Calculated properties

compound; system; method; remark; result
adsorbed Si2H6 on silicon-terminated MoSi2(10-11) (hexagonal polymorph); -; rev-vdW-DF2; this method missed its lab check; "energy of adsorption (negative = exothermic) -0.39 eV; reaction energy of formation from gaseous SiH4 and gaseous H2 -0.28 eV"
[Fe(C3H3NS)(H2O)5]3+ (solvent: water); "octahedral, sextet, ligand bound by 1 ring N; ligand, in any protonation state: thiazole"; ωB97M-V/SMD//B3LYP-D4 with no outer waters; -; "Wiberg index of the bond between iron and the ligand's endocyclic nitrogen 0.31; min. Fe–O(aqua) Wiberg bond order (WBO) 0.23; largest Fe–O(water) Wiberg bond index 0.26"
Ir(111) with a quarter monolayer of O adsorbed at fcc hollows in a (2×2) pattern; "Zn atom (in CH3Zn; bonded to C, and to 3 Ir of the surface) of reacted ZnMe2 (split into CH3Zn (on Ir) and CH3 (on Ir)), coverage 0.98 per nm²"; r²SCAN+rVV10; other products may be lower; "Zn–C bond length 1.93 Å; distance from Zn to the nearest surface Ir atom 2.59 Å; maximum bond length r_max(Zn–Ir_surf) 2.65 Å; vertical distance above the highest heavy atom of the adsorbate-free surface 1.0 Å"
amorphous Al2O3 surface with an OH density of 7.2 nm⁻²; "reaction [C4H9O3P]H* + Ru(EtCp)2 → [C4H9O3P]Ru(EtCp)* + EtCpH (Ru(EtCp)2 = bis(ethylcyclopentadienyl)ruthenium) at a full inhibitor layer of butylphosphonic acid (bound by BuPO3H2 + OH* → PC4H10O3* + H2O; 5.4 per nm²), less one molecule per cell,, 1.11 nm² cell, gas at 10 Pa"; transition-state theory on ωB97M-V//r²SCAN+rVV10; "not checked against measurements; one patch of a glass that a learned potential made; the reference layer relaxed to a lower form; the slab has a lower form; with estimated vibrations"; "Arrhenius activation energy at 250 °C, relative to the adsorbed state 2.69 eV; log10 of the forward rate constant from the adsorbed state (s⁻¹) at 250 °C -14.0; log10 of the backward rate constant (s⁻¹) at 250 °C 4.7; Arrhenius activation energy for product desorption into the gas phase at 250 °C 0.51 eV; log10 k_des (k_des in s⁻¹) for the gaseous product at 250 °C 12.0; log10 of the fraction of impinging molecules that react at 250 °C -23.4"
an isolated pair of neutral Li and Sr atoms; lowest electronic state found, spin-unrestricted; scalar-relativistic r²SCAN; -; "N↑ − N↓ at 0.8 Å separation 3; N↑ − N↓ at 0.9 Å separation 3; N↑ − N↓ at 1 Å separation 3; N↑ − N↓ at 1.1 Å separation 3; N↑ − N↓ at 1.2 Å separation 3; N↑ − N↓ at 1.3 Å separation 3"
fluorite CeO2; N at an interstitial site; G0W0 from r²SCAN + r²SCAN relaxation energies; "a lower state may be missing; r2SCAN misplaces the host's 4f levels; the host's gap may be too narrow; a doubtful quasiparticle; not converged with the cell's size; not checked against measurements"; trap level Et − Ev (+1/−1) 2.43 eV
reaction Co(EtCp)* → Co* + (EtCp)* on Co(0001); -; optB88-vdW//rev-vdW-DF2; "the same calculation in rev-vdW-DF2 missed its lab check; the saddle has no imaginary mode on a rigid slab"; intrinsic activation energy of the surface step, from the adsorbed reactant 0.76 eV
reactant complex of the gas-phase abstraction WH2Cp2 + CH3 → WHCp2 + CH4; doublet; PBE0-D3(BJ)//ωB97X-D3(BJ); "not checked against measurements; strong spin-orbit coupling is left out"; ΔH(298 K) relative to separated reactants -6.5 kJ/mol